Simulation summary

* Hf2 Nb1 O8 Si1 (space group Cmm2, No. 35): GGA-PBE formation energy -2.96 eV per atom
* B1 Bi2 In1 (space group R3m, No. 160): GGA-PBEsol formation energy 0.56 eV per atom
* Cl1 Sb1 Sr2 (space group P3m1, No. 156): GGA-PBE formation energy -1.54 eV per atom
* ordered Sn₀.₂₅Si₀.₇₅O₂ (space group Cmmm, No. 65): GGA-PBEsol formation energy -2.39 eV per atom
* Nb1 Se2 (space group I4₁/amd, No. 141): GGA-PBEsol formation energy -0.65 eV per atom
* Cu3 Ni3 Si2 (space group Pmm2, No. 25): GGA-PBEsol formation energy -0.31 eV per atom
* Cl4 Cs1 Sc1 (space group P4₂/nmc, No. 137): GGA-PBEsol formation energy -2.10 eV per atom
* C2 Ge1 Si2 Sn1 (space group P3m1, No. 156): GGA-PBEsol formation energy 0.39 eV per atom
* PbRuO4 (space group Cmmm): r²SCAN (remark: doubtful: it includes the strain energy of another functional's geometry) formation energy -1.07 eV per atom
* TiCo6Ge6 (space group P6/mmm): rev-vdW-DF2 (remark: doubtful: it includes the strain energy of another functional's geometry) formation energy -0.31 eV per atom
* Al1 As1 Ce2 Co2 (space group P4mm, No. 99): GGA-PBE formation energy -0.56 eV per atom
* Al1 Mo2 Na1 O8 (space group P2, No. 3): GGA-PBE formation energy -2.17 eV per atom
* Co1 P2 Pr1 (space group Cmce, No. 64): GGA-PBE formation energy -0.99 eV per atom
* S7 Se1 Sn2 W2 (space group Pm, No. 6): SevenNet-l3i5 (machine-learned potential) (remark: doubtful: it includes the strain energy of another functional's geometry) formation energy -0.25 eV per atom
* Bi1 Li2 Nb1 O6 (space group R3, No. 146), ordered R3 structure with 54% unlike-atom pairs: SCAN (remark: doubtful: it includes the strain energy of another functional's geometry) formation energy -1.90 eV per atom
* ScBi2GaO6 (space group R3): LAK (remark: doubtful: it includes the strain energy of another functional's geometry) formation energy -2.19 eV per atom
* ordered AlAs₀.₂₅P₀.₇₅ (space group P4̄3m, No. 215): SevenNet-0 (machine-learned potential) formation energy -0.61 eV per atom
* Cd1 Ge1 Se1 Te1 (space group P6̄m2, No. 187): rev-vdW-DF2 formation energy -0.08 eV per atom
* beta-GeTe: GGA-PBEsol formation energy -0.13 eV per atom; vs measured: GeTe (R3m): formation enthalpy -7.8 kcal/mol (298 K)
* L12 Pt₃Mn (space group Pm3̄m, No. 221), ferromagnetic: GGA-PBE formation energy -0.35 eV per atom
* ordered Ta₀.₅Nb₀.₅N (space group P6̄m2, No. 187), ordered P6̄m2 structure with 25% unlike-atom pairs: PET-MAD-S 1.6 (machine-learned potential) formation energy -1.30 eV per atom
* F4 K1 Y1 (space group R3̄m, No. 166): GGA-PBE (remark: doubtful: it includes the strain energy of another functional's geometry) formation energy -3.70 eV per atom
* ordered Sc₀.₈Al₀.₂N (space group C2/m, No. 12): GGA-PBE formation energy -1.71 eV per atom
* Hg1 S2 Se1 Zn2 (space group P3m1, No. 156): GGA-PBE formation energy -0.52 eV per atom